According to r2SCAN molecular dynamics, the recoil ejection of SiHF from the surface of Si(110) surface capped with one H per outermost atom and then modified by adding HF at an areal density of 0.8 nm⁻² (kick along the outward normal to the group SiHF as a whole, which has 2 Si-Si bonds to the surface and whose Si lies 1.45 Å below the highest atom, 1.25 nm² cell at 0 K, one trajectory after a recoil of 6.557 eV) has a net rise of the SiHF over the first 10.3 fs of 0.520 angstrom, a net rise of the SiHF over the first 22.3 fs of 1.05 angstrom, a net rise of the SiHF over the first 35.8 fs of 1.53 angstrom, a net rise of the SiHF over the first 55.3 fs of 2.01 angstrom and a net rise of the SiHF over the first 86.8 fs of 2.51 angstrom.